HfZrO4 (space group Pc), Sc on Hf's site next to Sc on Hf's site, polar orthorhombic phase, Hf and Zr in alternate (001) planes, charge 0, atom: O with 1 O at 1.49 Å, 2 Sc at 2.19 to 2.26 Å and 1 Zr at 2.36 Å, 2.2 Å from the defect by HSE06 ΔSCF on r²SCAN geometries (remark: such values missed their lab check) -> oxygen 1s core-electron binding energy minus its value at the same site in the defect-free lattice 2.70 eV, O 1s core-level shift with respect to the site-averaged pristine bulk value 2.46 eV
bare Co(0001) slab, O atom (in CO; bonded to C; one of 2 alike) of the adsorbed product of the step Co(C5H5)(CO)* → Co(C5H5)* + CO* (earlier: CoCp(CO)2 dissociates at its bond to CO), adsorbate coverage of 1.19 per nm² by PBEsol ΔSCF on r²SCAN+rVV10 geometries (remark: not checked against measurements; the product may have lower forms) -> E_B(O 1s) plus adsorbate-free surface work function, minus E_B of O bonded to C in gaseous CoCp(CO)2 -1.94 eV
Si4O5N2 film on the Si(001) substrate, O atom (bonded to 3 Si at 1.75 to 1.92 Å; 4.7 Å from the defect's centre; 0.7 Å into the amorphous Si4O5N2 from the interface) at an N vacancy (charge +1; 1.6 Å into the amorphous Si4O5N2 from the interface) in a stack by PBEsol ΔSCF on HSE06 geometries (remark: atoms' shifts narrowly missed their lab check; one small model of the interface) -> ΔE_B(O 1s) referenced to the average line position inside the a-Si4O5N2 layer without the defect 0.96 eV, initial-state O 1s CLS vs. the mean line of the defect-free a-Si4O5N2 interior 2.28 eV, O 1s final-state shift, referenced to the mean peak position in the interior of the pristine amorphous Si4O5N2 -1.32 eV
amorphous In-Ga-Zn oxide (In:Ga:Zn = 2:3:1), O atom (neighbours Ga at 1.83 Å (which has 4 O), Zn at 1.89 Å (5 O), In at 2.16 Å (5 O); 2.97 Å from the defect) at an O vacancy (charge 0; the missing O was bonded to 2 In and 1 Ga; nearest metals Ga at 1.5 Å, In at 2.4 Å, In at 2.5 Å, Zn at 2.9 Å and Ga at 2.9 Å) by HSE06 ΔSCF on r²SCAN geometries (remark: not checked against measurements; a learned potential made the glass) -> E_B(O 1s) − ⟨E_B(O 1s, defect-free film)⟩ -0.78 eV
bare Pd(111), O atom (in CO; bonded to C) of reacted Mo(CO)6 (split into C5MoO5 (on Pd) and CO (on Pd)), coverage 0.95 per nm² by RPBE ΔSCF on r²SCAN+rVV10 geometries (remark: not checked against measurements; other products may be lower) -> O 1s XPS chemical shift (work function of the adsorbate-free surface added) from O bound to C in gas-phase molybdenum hexacarbonyl -3.73 eV
non-crystalline In-Ga oxide of metal composition In:Ga = 1:2, O atom (neighbours Ga at 1.82 Å (which has 4 O), Ga at 1.94 Å (5 O), Ga at 1.96 Å (5 O); 2.17 Å from the defect) at an O vacancy (charge +2; the missing O was bonded to 2 In and 1 Ga; nearest metals Ga at 2.1 Å, In at 2.2 Å, In at 2.4 Å, Ga at 2.9 Å and Ga at 3.4 Å) by HSE06 ΔSCF on r²SCAN geometries (remark: not checked against measurements; a learned potential made the glass; without the cell's charged background, about 0.2 eV higher per unit of positive charge) -> E_B(O 1s) − ⟨E_B(O 1s, defect-free film)⟩ 0.28 eV
amorphous Al2O3 film on amorphous InGaZn4O7, O atom (bonded to 1 O at 1.46 Å, 1 Zn at 2.02 Å and 1 In at 2.17 Å; bonded to the added O; 0.6 Å into the amorphous InGaZn4O7 from the interface) at interstitial O (charge 0; 0.3 Å into the amorphous Al2O3 from the interface) in a stack by HSE06 ΔSCF (remark: atoms' shifts narrowly missed their lab check; one small model of the interface) -> ΔE_B(O 1s) referenced to the average line position inside the a-InGaZn4O7 layer without the defect 2.35 eV
non-crystalline Ga-Zn oxide of metal composition Ga:Zn = 5:1, O atom (of those within 4 Å) whose 1s level changes most at an O vacancy (charge 0) by HSE06 ΔSCF on r²SCAN geometries (remark: not checked against measurements; a learned potential made the glass; some sites include a lasting rearrangement of the glass) -> mean O 1s core-level binding-energy shift over the 7 sites bonded to 3 Ga (relative to the O mean in the defect-free film) -0.23 eV, average O 1s binding energy of the 3 sites bonded to 3 Ga and 1 Zn minus the average for O in the defect-free film -0.05 eV